First-principles data

We ran PBEsol on anti-Ruddlesden–Popper Bi2Ca4O and found that its isotropic shear modulus μ (Hill approximation) is 31.33 GPa, its E_VRH is 77.54 GPa, its elastic constant C11 is 100.6 GPa, its elastic constant C12 is 25.37 GPa and its elastic constant C13 is 26.30 GPa.
When NZnZr2 [R-3m] is calculated with PET-OMat-S (machine-learned potential), the isotropic shear modulus μ (Hill approximation) is 71.36 GPa, the E_VRH is 178.0 GPa, the elastic constant C11 is 249.3 GPa, the elastic constant C12 is 70.11 GPa, the elastic constant C13 is 67.37 GPa and the elastic constant C33 is 166.3 GPa.
We ran PET-OMAD-S (machine-learned potential) on Ag3Au5 [Amm2] and found that its isotropic shear modulus μ (Hill approximation) is 33.06 GPa, its E_VRH is 91.96 GPa, its maximum zone-centre vibrational frequency of the computational cell is 161.6 1/cm, its alloy formation energy referenced to the P63/mmc phases of gold and silver is -46.07 meV per atom, its Poisson's ratio (Hill) is 0.391 and its longitudinal wave velocity of the polycrystalline aggregate is 3.379 km/s.
When Rb2ZnCl4 (rubidium zinc chloride) [I4/mmm] is calculated with PET-MAD-S 1.6 (machine-learned potential), the isotropic shear modulus μ (Hill approximation) is 11.47 GPa, the E_VRH is 29.57 GPa, the elastic constant C11 is 41.72 GPa, the elastic constant C12 is 9.12 GPa, the elastic constant C13 is 16.24 GPa and the elastic constant C33 is 44.88 GPa.
We ran PET-OMAD-S (machine-learned potential) on AgPd2Pt5 [Amm2] and found that its isotropic shear modulus μ (Hill approximation) is 57.46 GPa, its E_VRH is 158.9 GPa, its maximum zone-centre vibrational frequency of the computational cell is 219.0 1/cm, its mixing enthalpy with respect to Amm2 Ag3Pt5 and Amm2 Pd3Pt5 is -6.671 meV per atom, its Poisson's ratio (Hill) is 0.382 and its longitudinal wave velocity of the polycrystalline aggregate is 4.111 km/s.
When Rb3TeH [Pm-3m] is calculated with PBEsol, the isotropic shear modulus μ (Hill approximation) is 10.89 GPa, the E_VRH is 26.21 GPa, the elastic constant C11 is 32.92 GPa, the elastic constant C12 is 5.62 GPa and the elastic constant C44 is 9.36 GPa.
When HfN6TaZr4 [P3m1] is calculated with PET-MAD-S 1.6 (machine-learned potential), the isotropic shear modulus μ (Hill approximation) is 172.9 GPa, the E_VRH is 414.9 GPa, the elastic constant C11 is 474.2 GPa, the elastic constant C12 is 108.5 GPa, the elastic constant C13 is 97.93 GPa and the elastic constant C33 is 517.3 GPa.
When FI7O2Te2 [P1] is calculated with rVV10, the isotropic shear modulus μ (Hill approximation) is 4.07 GPa, the E_VRH is 10.88 GPa, the Poisson's ratio (Hill) is 0.336, the longitudinal wave velocity of the polycrystalline aggregate is 1.910 km/s and the polycrystalline shear wave velocity is 0.950 km/s.
When ordered Sr0.75Ca0.25SbN [Cm] is calculated with PET-OMAD-S (machine-learned potential), the isotropic shear modulus μ (Hill approximation) is 27.06 GPa, the E_VRH is 68.53 GPa, the maximum zone-centre vibrational frequency of the computational cell is 649.6 1/cm, the mixing enthalpy with respect to P21/m CaSbN and P21/m SrSbN is 8.530 meV per atom, the Poisson's ratio (Hill) is 0.266 and the longitudinal wave velocity of the polycrystalline aggregate is 4.046 km/s.
When CoCuPt [Imm2] is calculated with PET-OMat-S (machine-learned potential), the isotropic shear modulus μ (Hill approximation) is 75.17 GPa, the E_VRH is 198.7 GPa, the Poisson's ratio (Hill) is 0.322, the longitudinal wave velocity of the polycrystalline aggregate is 4.592 km/s, the polycrystalline shear wave velocity is 2.355 km/s and the elastic Debye temperature θD is 334.2 K.
We ran Stillinger-Weber (force field) on Cd6Se7Zn [R3m] and found that its isotropic shear modulus μ (Hill approximation) is 30.54 GPa, its E_VRH is 77.38 GPa, its elastic constant C11 is 102.2 GPa, its elastic constant C12 is 36.00 GPa, its elastic constant C13 is 31.00 GPa and its elastic constant C33 is 98.54 GPa.
When Rb2SnTe4Zn2 [C2/m] is calculated with PET-OMAD-S (machine-learned potential), the isotropic shear modulus μ (Hill approximation) is 12.24 GPa, the E_VRH is 30.92 GPa, the Poisson's ratio (Hill) is 0.264, the longitudinal wave velocity of the polycrystalline aggregate is 2.709 km/s, the polycrystalline shear wave velocity is 1.536 km/s and the elastic Debye temperature θD is 158.3 K.
We ran PET-MAD-S 1.6+D3(BJ) (machine-learned potential) on Al2GaN6Sc3 [P3m1] and found that its isotropic shear modulus μ (Hill approximation) is 63.74 GPa, its E_VRH is 169.6 GPa, its elastic constant C11 is 264.0 GPa, its elastic constant C12 is 118.3 GPa, its elastic constant C13 is 132.5 GPa and its elastic constant C33 is 208.9 GPa.
We ran PET-MAD-S 1.6 (machine-learned potential) on Cd5HgS5Se [P3m1] and found that its isotropic shear modulus μ (Hill approximation) is 14.74 GPa, its E_VRH is 40.79 GPa, its elastic constant C11 is 79.66 GPa, its elastic constant C12 is 51.01 GPa, its elastic constant C13 is 44.21 GPa and its elastic constant C33 is 86.68 GPa.
We ran PET-MAD-S 1.6 (machine-learned potential) on CdS2SeSn2 [P3m1] and found that its isotropic shear modulus μ (Hill approximation) is 20.01 GPa, its E_VRH is 53.55 GPa, its elastic constant C11 is 83.79 GPa, its elastic constant C12 is 44.69 GPa, its elastic constant C13 is 41.98 GPa and its elastic constant C33 is 73.15 GPa.
We ran MACE-MPA-0 (machine-learned potential) on AsAuCu2Se4 [I-42m] and found that its isotropic shear modulus μ (Hill approximation) is 11.82 GPa, its E_VRH is 32.98 GPa, its elastic constant C11 is 67.92 GPa, its elastic constant C12 is 50.45 GPa, its elastic constant C13 is 46.25 GPa and its elastic constant C33 is 56.12 GPa.